Formula; Symmetry; System; Method; Result
forsterite (magnesium orthosilicate); Pnma, orthorhombic; -; DFT-r2SCAN; longest Mg–neighbour distance in the first coordination sphere 2.201 Å
ZnMg₅O₆; C2/m, monoclinic; -2% isotropic strain within the (001) plane; DFT-PBE; "longest Mg–neighbour distance in the first coordination sphere 2.121 Å; lattice strain perpendicular to the (001) planes 1.005 %"
MgSO4; Cmcm; -1.5% biaxial strain in the (001) plane; DFT-r2SCAN; "longest Mg–neighbour distance in the first coordination sphere 2.121 Å; lattice strain perpendicular to the (001) planes 1.182 %"
MgZn7O8; C2/m; +1% biaxial strain in the (001) plane; DFT-PBEsol; "longest Mg–neighbour distance in the first coordination sphere 2.128 Å; lattice strain perpendicular to the (001) planes -0.977 %"